r2SCAN+U gives CoCu₂O₄ (C2/m, No. 12) a compression modulus of 151 GPa. Boltzmann transport with scattering in proportion to the density of states (r2SCAN's bands fitted to HSE06's, with spin-orbit coupling) gives ordered In₀.₇₅Al₀.₂₅P (P-43m, No. 215) (temperature: 900, bands: hse06, doping: 19) a Seebeck coefficient α at 900 K for 10¹⁹ cm⁻³ electron doping with relaxation time τ ∝ 1/DOS of -150 μV K⁻¹ and a p-type Seebeck coefficient S (10¹⁹ cm⁻³, 900 K, DOS-proportional scattering) of 455 μV K⁻¹.